When hydrogen interstitial (H_i) in amorphous In-Mg oxide with In:Mg = 5:1 (independent structural model 2 with 145 atoms) is calculated with r2SCAN (remark: a learned potential made the glass; not checked against measurements), the average energy across every O site relative to the most stable form found, +1 charge state is 1.08 eV and the spread (standard deviation) of the site energies over all O sites, charge state +1 is 0.44 eV.